HSE06 predicts that Te substituting for Cl in Cs2HfCl6 (Fm-3m) (1 in 24) has a net spin magnetisation per cell of 1 μB and a largest atomic spin magnetic moment of 0.476 μB.
PET-MAD-S 1.6+D3(BJ) (machine-learned potential) predicts that a two-dimensional (2D) nanosheet of tetradymite-type Sb₂SeTe₂ (1-layer) has a cleavage energy of 0.35 J/m^2.
LDA predicts that the (112̄0) face of gallium aluminum antimonide GaAlSb₂ (#160) (film 4.4 angstroms in thickness) has an electron affinity of 4.09 eV.
PET-OMat-S (machine-learned potential) predicts that the (010) face of tantalum niobium nitride TaNbN₂ (#25) (film 13.2 angstroms in thickness) has a surface energy γ of 2.64 J/m^2.
PBEsol gives the copper magnesium phosphide Cu₃Mg₃P₄ (#215) a density of states N(E) averaged over approximately EF ± 0.4 eV of 0.458 states/eV per atom.
r²SCAN gives the (112̄0) face of gallium aluminum phosphide GaAlP₂ (#156) (film 9.6 angstroms in thickness) a surface energy γ of 0.88 J/m^2.
PBEsol predicts that the neutral point defect Nᵢ in Pd (27-atom simulation cell, with respect to the elemental phases) has an energy of formation of 1.33 eV.
LAK gives Ta substituting for Zr in ZrWAlC (P-6m2) (1 in 8) (remark: doubtful: it includes the strain energy of another functional's geometry) a substitution energy E_sub of 0.18 eV.
PET-OMAD-S (machine-learned potential) gives Ge₃Si (112̄0) (#156) (H-passivated thin film, t = 10.0 Å) a surface formation energy with respect to the bulk and H₂ molecules of 0.273 J/m^2.
r²SCAN predicts that Cu₂In₂HfSnO₈ (#44) has a density of states N(E) averaged over approximately EF ± 0.4 eV of 0.221 states/eV per atom, an electron spin polarization in an energy window around EF of -64.61 % and a largest atomic spin magnetic moment of 0.166 μB.
PBEsol gives the (101̄0) face of niobium nitride Nb₂N₃ (#164) (film 5.2 angstroms in thickness) a surface energy γ of 2.17 J/m^2.
PBE predicts that a two-dimensional (2D) nanosheet of lead oxide PbO has an electron affinity of 2.02 eV.
PBEsol gives the gallium arsenide GaAs an a of 5.661 Å. In experiments on it, a = 5.65 Å (300 K).
PBE predicts that a neutral P vacancy (next to 6 Ag and 3 Ca) in Ca3Ag3AsP2 (P3) (27-atom cell, from the pure elements) has an energy of formation of 1.99 eV.
PW91 predicts that the point defect La_Ba in barium calcium tungsten oxide Ba₂CaWO₆ (#87) (on 1 of 6 sublattice sites) (remark: doubtful) has a net spin magnetisation per cell of 0.165 μB and a largest atomic spin magnetic moment of 0.041 μB.
PBEsol predicts that the (112̄0) face of ruthenium iridium silicide RuIrSi₄ (#166) (film 5.7 angstroms in thickness) has a mean nearest-neighbour (NN) spacing of 2.405 Å, a film thickness measured between the outermost atomic centers of 3.872 Å and a shortest interatomic distance of 2.387 Å.
PBE predicts that a two-dimensional (2D) nanosheet of Pt₄Se₃STe₄ has an electron effective mass m* of 2.28 m0.
PBE predicts that the Al-Ag compound AlAg₃ (#221) has a density of states N(E) averaged over approximately EF ± 0.4 eV of 0.302 states/eV per atom, a Voigt–Reuss–Hill shear modulus of 28.10 GPa, an isotropic Young's modulus in the Voigt–Reuss–Hill (VRH) scheme of 76.85 GPa, a Poisson's ratio (Voigt–Reuss–Hill average) of 0.368, a polycrystalline longitudinal elastic wave velocity vl of 3.975 km/s and a polycrystalline shear wave velocity of 1.818 km/s.
PBE predicts that the (11-20) surface of CdZnO2 (P3m1) (6.9 Å film) has a surface energy γ of 0.62 J/m^2.
PBEsol predicts that the point defect Br_S in Pb₂SSe (#123) (on 1 of 8 sublattice sites) has an a of 4.267 Å, a c lattice constant of 6.036 Å, a mean distance between the dopant and its 6 nearest neighbours of 3.193 Å and a volume change per atom of 1.356 %.
PBE predicts that the (112̄0) face of lithium niobium sulfide LiNbS₃ (#161) (film 12.6 angstroms in thickness) has a mean nearest-neighbour (NN) spacing of 2.338 Å, a film thickness measured between the outermost atomic centers of 11.86 Å and a shortest interatomic distance of 2.201 Å.
PBEsol predicts that Ca₆Pb₂NSe (#225) has an a of 10.27 Å.
r²SCAN gives the (100) face of magnesium cadmium mercury sulfide MgCdHg₃S₅ (#44) (film 4.1 angstroms in thickness) an IP of 5.96 eV.
PBE gives the point defect Mn_Fe in cubic Laves phase LuFe₂ (on 1 of 16 sublattice sites) a substitution energy E_sub of 0.32 eV.